{"compound": "Ag_n cluster (n = 5) adsorbed on a 1T-phase HfS₂ monolayer", "system": "lowest-lying isomer found, unreacted with the support", "method": "DFT-PBEsol", "remark": "the same calculation in r2SCAN+rVV10 missed its lab check", "E_b = [n E_adatom/slab − E_cluster/slab − (n − 1) E_slab]/n [eV]": 0.29, "E_detach (one atom to an isolated adatom) [eV]": 0.20, "formation energy per metal atom (reference: bulk metal) [eV]": 1.10, "average binding energy per atom of the supported cluster, free-atom reference (positive = bound) [eV]": 1.98, "E_frag (3 + 2 atoms, fragments adsorbed) [eV]": 0.96}
{"compound": "6-atom Ti nucleus on a Ta(110) substrate", "system": "lowest-lying isomer found, unreacted with the support", "method": "r2SCAN+rVV10", "remark": "this method missed its lab check", "E_b = [n E_adatom/slab − E_cluster/slab − (n − 1) E_slab]/n [eV]": 0.31, "E_detach (one atom to an isolated adatom) [eV]": 0.40, "formation energy per metal atom (reference: bulk metal) [eV]": -0.05, "average binding energy per atom of the supported cluster, free-atom reference (positive = bound) [eV]": 4.93, "E_frag (4 + 2 atoms, fragments adsorbed) [eV]": 0.61, "E_frag (3 + 3 atoms, fragments adsorbed) [eV]": 0.58}
{"compound": "Ti_4 cluster on the clean MgO(100) surface", "system": "lowest-lying isomer found, unreacted with the support", "method": "rev-vdW-DF2", "remark": "the same calculation in r2SCAN+rVV10 missed its lab check", "E_b = [n E_adatom/slab − E_cluster/slab − (n − 1) E_slab]/n [eV]": 1.56, "E_detach (one atom to an isolated adatom) [eV]": 2.68, "formation energy per metal atom (reference: bulk metal) [eV]": 2.05, "average binding energy per atom of the supported cluster, free-atom reference (positive = bound) [eV]": 3.33, "E_frag (2 + 2 atoms, fragments adsorbed) [eV]": 2.69}
{"compound": "5-atom Rh cluster on TiN(111), with a full layer of O in the places of the next N, and H on one O in three", "system": "lowest-lying isomer found, unreacted with the support", "method": "RPBE", "remark": "the same calculation in r2SCAN+rVV10 missed its lab check; a larger cell may hold a lower, longer shape; rests on an intact structure that is metastable against reacting with the surface; the program warned about an electronic state; a cluster changed between flat and heaped in this method; its magnetic state differs between methods; an idealized termination; the flat form isn't level", "E_b = [n E_adatom/slab − E_cluster/slab − (n − 1) E_slab]/n [eV]": 1.75, "E_detach (one atom to an isolated adatom) [eV]": 3.29, "formation energy per metal atom (reference: bulk metal) [eV]": 2.14, "average binding energy per atom of the supported cluster, free-atom reference (positive = bound) [eV]": 2.85, "E_frag (3 + 2 atoms, fragments adsorbed) [eV]": 4.03}
{"compound": "a 6-atom Rh cluster on bare TaC(100)", "system": "lowest form found, unreacted with the surface", "method": "RPBE", "remark": "the same calculation in r2SCAN+rVV10 missed its lab check; a larger cell may hold a lower, longer shape", "E_b = [n E_adatom/slab − E_cluster/slab − (n − 1) E_slab]/n [eV]": 0.39, "E_detach (one atom to an isolated adatom) [eV]": 0.56, "formation energy per metal atom (reference: bulk metal) [eV]": 0.36, "average binding energy per atom of the supported cluster, free-atom reference (positive = bound) [eV]": 4.63, "E_frag (4 + 2 atoms, fragments adsorbed) [eV]": 0.57, "E_frag (3 + 3 atoms, fragments adsorbed) [eV]": 0.46}
{"compound": "4-atom Pt nucleus on a Mo(110) substrate", "system": "lowest-lying isomer found, unreacted with the support", "method": "RPBE", "remark": "the same calculation in r2SCAN+rVV10 missed its lab check", "E_b = [n E_adatom/slab − E_cluster/slab − (n − 1) E_slab]/n [eV]": 0.05, "E_detach (one atom to an isolated adatom) [eV]": 0.14, "formation energy per metal atom (reference: bulk metal) [eV]": -0.92, "average binding energy per atom of the supported cluster, free-atom reference (positive = bound) [eV]": 5.75, "E_frag (2 + 2 atoms, fragments adsorbed) [eV]": 0.28}
{"compound": "5-atom W cluster on bare β-Mo₂N(001)", "system": "lowest-lying isomer found, unreacted with the support", "method": "r2SCAN+rVV10", "remark": "this method missed its lab check; rests on an intact structure that is metastable against reacting with the surface; the slab's magnetism may be an artefact", "E_b = [n E_adatom/slab − E_cluster/slab − (n − 1) E_slab]/n [eV]": 1.07, "E_detach (one atom to an isolated adatom) [eV]": 1.48, "formation energy per metal atom (reference: bulk metal) [eV]": 1.96, "average binding energy per atom of the supported cluster, free-atom reference (positive = bound) [eV]": 6.39, "E_frag (3 + 2 atoms, fragments adsorbed) [eV]": 2.57}
{"compound": "a 6-atom Mo cluster on bare RuO2(110)", "system": "lowest form found, unreacted with the surface", "method": "DFT-PBEsol", "remark": "the same calculation in r2SCAN+rVV10 missed its lab check; includes a change of the slab's own moment; a larger cell may hold a lower, longer shape; rests on an intact structure that is metastable against reacting with the surface; the slab's magnetism may be an artefact; the flat form may be barely stable, or a saddle; the flat form isn't level", "E_b = [n E_adatom/slab − E_cluster/slab − (n − 1) E_slab]/n [eV]": 0.79, "E_detach (one atom to an isolated adatom) [eV]": 0.04}
{"compound": "a 4-atom Bi cluster on monolayer h-BN", "system": "lowest form found, unreacted with the surface", "method": "HSE06+D3(BJ)//r2SCAN+rVV10", "remark": "the same calculation in r2SCAN+rVV10 missed its lab check", "E_b = [n E_adatom/slab − E_cluster/slab − (n − 1) E_slab]/n [eV]": 1.98, "average binding energy per atom of the supported cluster, free-atom reference (positive = bound) [eV]": 2.25, "E_frag (2 + 2 atoms, fragments adsorbed) [eV]": 3.31}
{"compound": "Al_5 cluster on the clean InP(110) surface", "system": "lowest-lying isomer found, unreacted with the support", "method": "rev-vdW-DF2", "remark": "the same calculation in r2SCAN+rVV10 missed its lab check; may include a change of the surface itself; rests on an intact structure that is metastable against reacting with the surface; the flat form isn't level", "E_b = [n E_adatom/slab − E_cluster/slab − (n − 1) E_slab]/n [eV]": 0.41, "E_detach (one atom to an isolated adatom) [eV]": 0.51, "formation energy per metal atom (reference: bulk metal) [eV]": 0.49, "average binding energy per atom of the supported cluster, free-atom reference (positive = bound) [eV]": 2.86, "E_frag (3 + 2 atoms, fragments adsorbed) [eV]": 0.93}
{"compound": "a 3-atom Cu cluster on bare GaN(10-10)", "system": "lowest form found, unreacted with the surface", "method": "DFT-PBEsol", "remark": "the same calculation in r2SCAN+rVV10 missed its lab check", "E_b = [n E_adatom/slab − E_cluster/slab − (n − 1) E_slab]/n [eV]": 0.64, "E_detach (one atom to an isolated adatom) [eV]": 1.08, "formation energy per metal atom (reference: bulk metal) [eV]": 1.04, "average binding energy per atom of the supported cluster, free-atom reference (positive = bound) [eV]": 3.03}
{"compound": "6-atom Pt cluster on bare β-Si₃N₄(0001)", "system": "lowest-lying isomer found, unreacted with the support", "method": "r2SCAN+rVV10", "remark": "this method missed its lab check; the surface is metastable, as it has a lower form; the flat form isn't level", "E_b = [n E_adatom/slab − E_cluster/slab − (n − 1) E_slab]/n [eV]": 0.05, "E_detach (one atom to an isolated adatom) [eV]": 0.17, "formation energy per metal atom (reference: bulk metal) [eV]": 0.47, "average binding energy per atom of the supported cluster, free-atom reference (positive = bound) [eV]": 5.64, "E_frag (4 + 2 atoms, fragments adsorbed) [eV]": -0.55, "E_frag (3 + 3 atoms, fragments adsorbed) [eV]": -1.41}
{"compound": "3-atom Ru cluster on bare NiSi(010), in the setting Pnma, whose b is the shortest axis", "system": "minimum-energy geometry found, adsorbate–surface reaction allowed", "method": "RPBE", "remark": "the same calculation in r2SCAN+rVV10 missed its lab check; may include a change of the surface itself; it reacts with the surface, and a lower structure may well be missing; the thin slab distorts; the surface is metastable, as it has a lower form", "E_b = [n E_adatom/slab − E_cluster/slab − (n − 1) E_slab]/n [eV]": 0.02, "formation energy per metal atom (reference: bulk metal) [eV]": -0.38, "average binding energy per atom of the supported cluster, free-atom reference (positive = bound) [eV]": 6.36}
{"compound": "a 4-atom Ag cluster on bare α-Al2O3(0001)", "system": "lowest form found, unreacted with the surface", "method": "rev-vdW-DF2", "remark": "the same calculation in r2SCAN+rVV10 missed its lab check; the flat form isn't level", "E_b = [n E_adatom/slab − E_cluster/slab − (n − 1) E_slab]/n [eV]": 1.16, "E_detach (one atom to an isolated adatom) [eV]": 1.88, "formation energy per metal atom (reference: bulk metal) [eV]": 0.95, "average binding energy per atom of the supported cluster, free-atom reference (positive = bound) [eV]": 1.81, "E_frag (2 + 2 atoms, fragments adsorbed) [eV]": 0.75}
{"compound": "a 3-atom Ti cluster on Cu(111)", "system": "lowest form found, unreacted with the surface", "method": "RPBE", "remark": "the same calculation in r2SCAN+rVV10 missed its lab check", "E_b = [n E_adatom/slab − E_cluster/slab − (n − 1) E_slab]/n [eV]": 0.70, "E_detach (one atom to an isolated adatom) [eV]": 1.36, "formation energy per metal atom (reference: bulk metal) [eV]": 1.17, "average binding energy per atom of the supported cluster, free-atom reference (positive = bound) [eV]": 3.65}
{"compound": "a 2-atom Rh cluster on bare C54-TiSi2(001)", "system": "lowest form found, including any reaction with the surface", "method": "r2SCAN+rVV10", "remark": "this method missed its lab check; may include a change of the surface itself; it reacts with the surface, and a lower structure may well be missing; the thin slab distorts; the surface is metastable, as it has a lower form", "E_b = [n E_adatom/slab − E_cluster/slab − (n − 1) E_slab]/n [eV]": -0.69}